## In2Sb2S3Se3 [R3m], +1% biaxial strain in the (0001) plane
r2SCAN+D3(BJ) results
lowest optical-branch frequency at the BZ center (negative for an imaginary mode): 18.47 cm-1

## lanthanum aluminate [Imma]
HISS results
theoretical smallest direct gap: 6.005 eV
experiment: LaAlO3 (perovskite, R-3c): band gap = 5.6 eV

## LaZn2Al2 [I4/mmm]
DFT (LDA) results
remark: doubtful: it includes the strain energy of another functional's geometry
formation energy: -0.46 eV/atom

## Ga2Al3S8 [C2/m]
DFT-r2SCAN results
remark: without LO-TO splitting
maximum zone-center phonon frequency (no LO-TO splitting): 415 cm-1

## lithium rubidium sulfate [F-43m]
DFT (LDA) results
theoretical band gap: 4.78 eV

## MgSn5 [R32]
DFT-HSE06 results
D(E) averaged from about 0.2 eV below to about 0.2 eV above EF: 0.539 states/eV per atom

## Zr2TaCN [C2]
DFT (LDA) results
volume per atom: 13.5 Å³ per atom

## ordered Ga0.25Al0.75As0.5Sb0.5 [P3m1]
DFT-r2SCAN results
remark: without LO-TO splitting
maximum zone-center phonon frequency (no LO-TO splitting): 369 cm-1

## YMoN3 [Ama2]
WC results
theoretical band gap: 0.92 eV

## Cu2ZnSnSeS3 [Cm]
MACE-MPA-0 (machine-learned potential) results
bulk modulus: 61 GPa

## BaCuSiGe2 [I4mm]
DFT-r2SCAN results
ρab (phonon-limited, 300 K): 9.613 μΩ cm
phonon contribution to the c-axis resistivity at 300 K: 63.77 μΩ cm
e-ph coupling constant: 0.301
electronic mean free path at T = 300 K: 15.58 nm

## HfTaAl2 [Cmmm]
DFT-r2SCAN results
isotropic aggregate VS: 2.789 km/s
Debye temperature derived from elastic moduli: 356.3 K

## NaAlSi [P-6m2]
GAM results
formation energy: 0.49 eV/atom

## ordered In0.2Ga0.4Al0.4P [I-4m2]
DFT-r2SCAN results
c13: 62.28 GPa
c33: 131.1 GPa
c44: 63.23 GPa
Hill-averaged Poisson ratio: 0.256
Vickers hardness (empirical model): 7.482 GPa
polycrystalline longitudinal sound velocity: 6.480 km/s

## V2NiCu [P4/mmm]
MACE-MPA-0 (machine-learned potential) results
volume per atom: 12.5 Å³ per atom

## La2NiZn [Amm2], under an applied pressure of 4.5 GPa
DFT-r2SCAN results
lowest optical-branch frequency at the BZ center (negative for an imaginary mode): 54.42 cm-1